First-principles data

α-cristobalite SiO2(101) with 4.9 single silanols per nm², band of the Si-O stretch of OH bonded to In and Si (one mode per cell) at the reacting site after the step O-H* + InMe3 → O-InMe2* + CH4, 1.6 nm² cell
functional: GGA-PBEsol
remark: the product may have lower forms
average length of the bonds undergoing the stretching vibration: 1.667 Å